Computed values

According to DFT-r2SCAN, Li6In3Sn [P21/m] has a magnetic moment per atom of 0.00 μB per atom. At the Eliashberg theory (on r2SCAN's linear response, with PBEsol's spin-orbit correction) level, NbPt₂ [Immm] shows a λ⟨ω²⟩ (r2SCAN, with any SOC correction) of 134 meV² and an ωln of 15.5 meV. At the DFT-r2SCAN level, Y4MnTe7 [Cm] shows a formation energy per atom of -1.45 eV/atom. At the r2SCANh level, Ca₂HoTaO₆ [P2₁/c] (remark: 4f levels left out) shows a calculated minimum vertical gap between the valence and conduction bands of 5.54 eV and a calculated fundamental gap including spin–orbit effects of 5.42 eV. At the DFT-r2SCAN level, a (401) slab of Ti₆In₂O [C2/m] shows a specific surface energy of 1.63 J m⁻². According to DFT-r2SCAN, LaCoSb2 [P4/nmm] has a formation energy per atom of -0.73 eV/atom. According to Boltzmann equation in r2SCAN, BaGeTeO6 [P312] has a coherence fraction κC/(κP + κC) at 300 K from r2SCAN BTE calculations of 2.19 %, a r2SCAN Boltzmann-transport lattice thermal conductivity anisotropy (highest/lowest direction) at 300 K of 2.21, a minimum principal component of κph(300 K) from the BTE at the r²SCAN level of 4.52 W/m-K, a mean ratio of phonon line width to phonon frequency at 300 K (DFT-BTE, r2SCAN) of 1.11 % and a lattice thermal conductivity (κxx + κyy + κzz)/3 at 300 K in r2SCAN of 8.18 W/m-K. At the r2SCAN, harmonic level, AgCu₂PS₄ [I-42m] shows a minimum optical phonon frequency at q = 0 (r2SCAN, imaginary given as negative) of 35 cm⁻¹, a r2SCAN wavenumber of the highest optical mode at Γ excluding the non-analytical term of 476 cm⁻¹, a lowest r2SCAN phonon frequency at zone-boundary points q = G/2 (negative if imaginary) of 42 cm⁻¹, a frequency of the leading phonon instability in r²SCAN (negative, 0 if no mode is unstable) of 0 cm⁻¹, a maximum phonon frequency (r2SCAN) of 508 cm⁻¹ and a first moment of the normalized r2SCAN phonon density of states of 217 cm⁻¹. According to DFT-r2SCAN, β-Mg₂Si has a D_calc of 2.00 g cm⁻³, a decomposition energy (negative if stable) of -85 meV per atom and a cohesion energy of 2.90 eV/atom. In the lab, it shows a density of 1.98 g/cm³ (300 K). According to r2SCAN with independent particles and r2SCANh's gap, at long wavelengths, SrTa6O16 [Cm] (gap: own, wavelength: 589, thickness: 500) has a static refractive index in the independent-particle approximation of 2.14 and a zero-frequency birefringence at the independent-particle level of 0.201. At the DFT-r2SCAN level, a (103) slab of SrHg₂In₂ [I4/mmm] shows an E_vac − EF of 3.80 eV. According to DFT-HSE06, O3-NaCrO₂ has a HSE06 maximum zone-center phonon frequency without the non-analytical term correction of 581 cm⁻¹, an absolute Raman efficiency of the dominant line above 50 cm⁻¹ at the HSE06 level of 55.6 10⁻⁹ per cm and steradian, a HSE06 differential Raman cross section per unit volume summed over all non-LO lines above 50 cm⁻¹ of 77.3 10⁻⁹ per cm and steradian, a HSE06 area fraction of the strongest peak in the Raman spectrum of 72 % and an ω of the strongest Raman mode in HSE06 of 581 cm⁻¹. At the Boltzmann equation in the hybrid HSE06 level, Ca₂Sn₃O₈ [C2/m] shows a coherence fraction κC/κL at 300 K (HSE06, BTE) of 2.73 %, a κL anisotropy (max/min) at 300 K from the HSE06 phonon BTE of 1.82, a phonon thermal conductivity κph in the direction where it is lowest, from the Boltzmann equation with HSE06 at 300 K of 6.94 W/m-K, a mean fractional phonon linewidth ⟨Γ/ω⟩ at T = 300 K from HSE06 of 1.3 % and an average lattice thermal conductivity at 300 K from the Boltzmann transport equation (HSE06) of 10.23 W/m-K. According to Meep, on r2SCAN, LaAuCd [P-62m] (gap: HSE06) has a reticle-induced offset in best focus between two pitches of 10.0 nm and a contrast of the reticle's dense line/space pattern of 95.0 %. According to DFT-PBEsol, Zr₅Ga₄ [P6₃/mcm] has a magnetic moment per atom of 0.00 μB per atom. At the the bands' velocities (r2SCAN, with PBEsol's spin-orbit correction) level, PdAu3 [I4/mmm] shows an intraband plasma energy at the r2SCAN level of 6.83 eV.